DFT results

crystal & system & method & remark & ΔG° at 25 °C [kJ mol⁻¹] \\
\hline
aqueous conversion of [AsO2(H3SiO4)(OH)]⁻ (tetrahedral, singlet, ligand bound by 1 O, protonated at O ×3) to [As(H3SiO4)(OH)5]⁻ (octahedral, singlet, ligand bound by 1 O, protonated at O ×3) & balanced by liquid water; ligand, in any protonation state: silicate & ωB97M-V/SMD//B3LYP-D4 with 12 explicit outer waters and a learned potential's vibrations & not checked against measurements; unsure by about 10 kJ/mol & 39.0 \\